First-principles data

Compound & System & Functional & Remark & Substitution energy [eV] \\
\hline
trirutile Ta2VO6 & silver at the tantalum position (Ag_Ta), on 1 of 8 sublattice sites & HSE06 & not the ground state; doubtful: it includes the strain energy of another functional's geometry & 6.42 \\